Calculated properties

At the r²SCAN+rVV10 level, the reaction BH2* → BH* + H* (decomposition of an adsorbed fragment; the group's H moves to a surface Si atom that is three or more bonds from its site, and its B atom bonds to a surface Si atom that is two bonds from its site) at the two atoms of one dimer (Si-BH2 and Si-H) on Si(001)-2×1 surface with a single subsurface Ge atom beneath the reactive site, otherwise clean (2.36 nm² cell) (remark: the path was followed in a higher electronic state; the surface rearranged as it relaxed) shows a H-Si bond length of the newly formed bond in the product of 1.49 Å and a B-Si bond length of the newly formed bond in the product of 2.00 Å.

According to r²SCAN+rVV10, the reaction CH3* → CH2* + H* (decomposition of an adsorbed fragment; the group's H moves to a surface Si atom that is two bonds from its site) at two neighbouring top atoms (Si-CH3 and bare Si) on 4H-SiC(0001), otherwise H-terminated (0.98 nm² cell) has a H-Si bond length of the newly formed bond in the product of 1.49 Å.

At the r²SCAN+rVV10 level, the reaction Cl* + GeH4 → H* + GeH3Cl on Cl-capped silicon (100)-(2×1) surface, one Cl on each atom of the dimers (1.18 nm² cell) shows a length of the new H-Si bond in the product of 1.49 Å.

According to r²SCAN+rVV10, the reaction SiH2Cl* → SiHCl* + H* (decomposition of an adsorbed fragment; the group's H moves to a surface Si atom that is three or more bonds from its site, and its Si atom bonds to a surface Si atom that is two bonds from its site) at the two atoms of one dimer (Si-SiH2Cl and Si-Cl) on otherwise clean Si(001)-2×1, with one P atom in the nearest like top site that isn't bonded to the site (2.36 nm² cell) (remark: a bare dimer is flat rather than buckled in some state) has a H-Si bond length of the newly formed bond in the product of 1.49 Å and an interatomic distance of the newly created Si-Si bond in the reaction product of 2.42 Å.